Calculated properties

Calculations on K4Ru(NO2)6 (potassium hexanitroruthenate(II)) (R-3) with r2SCAN meta-GGA yield an average partial charge on potassium by Bader partitioning of 0.90 e, an average partial charge on ruthenium by Bader partitioning of 1.30 e, an average partial charge on nitrogen by Bader partitioning of 0.42 e and an average partial charge on oxygen by Bader partitioning of -0.62 e.
With r2SCAN+rVV10, we obtain for Pb2CdCl6 (Pnnm) an average partial charge on lead by Bader partitioning of 1.35 e, an average partial charge on cadmium by Bader partitioning of 1.23 e and an average partial charge on chlorine by Bader partitioning of -0.65 e.
With r2SCAN meta-GGA, we obtain for MgNbMn4 (F-43m) an average partial charge on magnesium by Bader partitioning of 1.56 e, an average partial charge on niobium by Bader partitioning of 0.43 e and an average partial charge on manganese by Bader partitioning of -0.50 e.
Calculations on Pd2Pt3Cu2 (C2/m) with r2SCAN meta-GGA yield an average partial charge on palladium by Bader partitioning of -0.06 e, an average partial charge on platinum by Bader partitioning of -0.19 e and an average partial charge on copper by Bader partitioning of 0.34 e.
Calculations on LaRh2GaSn (P4/nmm) with r2SCAN meta-GGA yield an average partial charge on lanthanum by Bader partitioning of 1.60 e, an average partial charge on rhodium by Bader partitioning of -0.99 e, an average partial charge on gallium by Bader partitioning of 0.21 e and an average partial charge on tin by Bader partitioning of 0.16 e.
Calculations on Ti4MoGa3 (I4/mmm) with r2SCAN meta-GGA yield an average partial charge on titanium by Bader partitioning of 1.10 e, an average partial charge on molybdenum by Bader partitioning of -1.12 e and an average partial charge on gallium by Bader partitioning of -1.09 e.
Calculations on Tl2PbMo2O8 (R-3m) with r2SCAN meta-GGA yield an average partial charge on thallium by Bader partitioning of 0.84 e, an average partial charge on lead by Bader partitioning of 1.54 e, an average partial charge on molybdenum by Bader partitioning of 2.66 e and an average partial charge on oxygen by Bader partitioning of -1.07 e.
Calculations on Hf4FeCu (P4/mmm) with r2SCAN meta-GGA yield an average partial charge on hafnium by Bader partitioning of 0.63 e, an average partial charge on iron by Bader partitioning of -1.34 e and an average partial charge on copper by Bader partitioning of -1.18 e.
Calculations on TiZn16 (Cmcm) with r2SCAN meta-GGA yield an average partial charge on titanium by Bader partitioning of 1.26 e and an average partial charge on zinc by Bader partitioning of -0.08 e.
Calculations on K2SCl6 (Fm-3m) with r2SCAN+rVV10 yield an average partial charge on potassium by Bader partitioning of 0.88 e, an average partial charge on sulfur by Bader partitioning of 0.91 e and an average partial charge on chlorine by Bader partitioning of -0.45 e.
With r2SCAN meta-GGA, we obtain for BiSc8S4 (I4/m) an average partial charge on bismuth by Bader partitioning of -1.92 e, an average partial charge on scandium by Bader partitioning of 1.17 e and an average partial charge on sulfur by Bader partitioning of -1.87 e.
Calculations on LaCoNi4 (Cmmm) with r2SCAN meta-GGA yield an average partial charge on lanthanum by Bader partitioning of 1.44 e, an average partial charge on cobalt by Bader partitioning of -0.07 e and an average partial charge on nickel by Bader partitioning of -0.34 e.
Calculations on Ti2SbN (P63/mmc) with r2SCAN meta-GGA yield an average partial charge on titanium by Bader partitioning of 1.45 e, an average partial charge on antimony by Bader partitioning of -0.96 e and an average partial charge on nitrogen by Bader partitioning of -1.93 e.
With r2SCAN meta-GGA, we obtain for Gd3YO6 (Cmc21) an average partial charge on gadolinium by Bader partitioning of 2.13 e, an average partial charge on yttrium by Bader partitioning of 2.13 e and an average partial charge on oxygen by Bader partitioning of -1.42 e.
Calculations on KLi3SiS4 (P-1) with r2SCAN meta-GGA yield an average partial charge on potassium by Bader partitioning of 0.84 e, an average partial charge on lithium by Bader partitioning of 0.89 e, an average partial charge on silicon by Bader partitioning of 2.71 e and an average partial charge on sulfur by Bader partitioning of -1.55 e.
Calculations on CrRh3Ir12 (P4/mmm) with r2SCAN meta-GGA yield an average partial charge on chromium by Bader partitioning of 1.15 e, an average partial charge on rhodium by Bader partitioning of 0.16 e and an average partial charge on iridium by Bader partitioning of -0.14 e.